Calculated properties

Li3Sc2USe6 (space group C2/m) by r2SCAN -> mean Bader basin volume (Li) 4.0 Å³, mean Bader basin volume (Sc) 11.0 Å³, mean Bader basin volume (U) 21.4 Å³, mean Bader basin volume (Se) 34.8 Å³
Ta3Cu3N (space group Fd-3m) by r2SCAN -> mean Bader basin volume (Ta) 14.5 Å³, mean Bader basin volume (Cu) 13.2 Å³, mean Bader basin volume (N) 9.5 Å³
Ca2Au6Ga (space group P-3m1) by r2SCAN -> mean Bader basin volume (Ca) 13.3 Å³, mean Bader basin volume (Au) 23.8 Å³, mean Bader basin volume (Ga) 13.6 Å³
Ba2LaMnTe5 (space group Cmc21) by r2SCAN+rVV10 -> mean Bader basin volume (Ba) 28.5 Å³, mean Bader basin volume (La) 23.7 Å³, mean Bader basin volume (Mn) 16.1 Å³, mean Bader basin volume (Te) 46.2 Å³